Calculated properties

LiSi2P3 (Cc) / r2SCAN / electron band mass: 0.35 m0
lithium lutetium copper telluride LiLu2CuTe4 (P21/m) / r2SCAN+rVV10 / electron band mass: 0.50 m0